Calculated properties

Task: estimate the r2SCAN shifted to the HSE06 gap result for Al2AmS4 (Cccm).
Answer: n∞ 2.23, clamped-ion dielectric permittivity ε(∞) 4.96, refractive index at a wavelength of 589 nm 2.35, long-wavelength Δn 0.012, Δn(589 nm) 0.023 and threshold energy for direct absorption of 1 per micrometer 2.44 eV

Q: What does r2SCAN+rVV10 shifted to the HSE06 gap give for cubic Cs2PaI6 (Fm-3m)?
A: The n∞ is 1.87, the clamped-ion dielectric permittivity ε(∞) is 3.51, the refractive index at a wavelength of 589 nm is 1.92, the Abbe number Vd is 28, the threshold energy for direct absorption of 1 per micrometer is 4.14 eV and the calculated offset of the absorption onset above the band gap is 0.98 eV.

Task: estimate the r2SCAN+U shifted to the HSE06 gap result for cubic Ba2FeRuO6 (Fm-3m).
Answer: n∞ 2.53, clamped-ion dielectric permittivity ε(∞) 6.41, refractive index at a wavelength of 589 nm 2.81, threshold energy for direct absorption of 1 per micrometer 2.65 eV, calculated offset of the absorption onset above the band gap 0.34 eV and threshold energy for direct absorption of 10 per micrometer 2.79 eV

Q: What does r2SCAN+rVV10 shifted to the HSE06 gap give for triclinic C16H14N2O4Zn (P-1)?
A: The n∞ is 1.68, the clamped-ion dielectric permittivity ε(∞) is 2.81, the refractive index at a wavelength of 589 nm is 1.71, the long-wavelength Δn is 0.202, the Δn(589 nm) is 0.222 and the Abbe number Vd is 31.

Task: estimate the r2SCAN+U shifted to the HSE06 gap result for rhombohedral BiCrO3 (R3m).
Answer: n∞ 2.38, clamped-ion dielectric permittivity ε(∞) 5.68, refractive index at a wavelength of 589 nm 2.47, long-wavelength Δn 0.027, Δn(589 nm) 0.041 and Abbe number Vd 22

Task: estimate the r2SCAN shifted to the HSE06 gap result for rhombohedral Na7US6 (R3).
Answer: n∞ 2.00, clamped-ion dielectric permittivity ε(∞) 3.99, refractive index at a wavelength of 589 nm 2.10, long-wavelength Δn 0.029, Δn(589 nm) 0.034 and threshold energy for direct absorption of 1 per micrometer 3.12 eV

Q: What does r2SCAN+rVV10 shifted to the HSE06 gap give for trigonal RbKZn2As2 (P-3m1)?
A: The n∞ is 2.81, the clamped-ion dielectric permittivity ε(∞) is 7.87, the refractive index at a wavelength of 589 nm is 3.02, the long-wavelength Δn is 0.863, the Δn(589 nm) is 0.943 and the threshold energy for direct absorption of 1 per micrometer is 1.18 eV.

Task: estimate the r2SCAN shifted to the HSE06 gap result for orthorhombic Ag5(PO4)F2 (Amm2).
Answer: n∞ 1.96, clamped-ion dielectric permittivity ε(∞) 3.84, refractive index at a wavelength of 589 nm 2.04, long-wavelength Δn 0.030, Δn(589 nm) 0.042 and threshold energy for direct absorption of 1 per micrometer 2.75 eV